| formula | space group | theory | net magnetization [μB per atom] |
|---|---|---|---|
| CeW$_{2}$B$_{6}$ | Immm | DFT (PBE) | 0.00 |
| HfTaGe | P4/nmm | DFT (PBE) | 0.00 |